| Compound | System | Theory | Mean qB(Yb) [e] | Mean qB(Hf) [e] | Mean qB(O) [e] |
|---|---|---|---|---|---|
| HfO2 with the monoclinic P21/c structure, Yb acceptors on 6.25% of the cation sublattice, O-site vacancies (1.56%) providing charge compensation | fully relaxed, single Hf30Yb2O63 SQS | r2SCAN+rVV10 | 2.19 | 2.72 | -1.36 |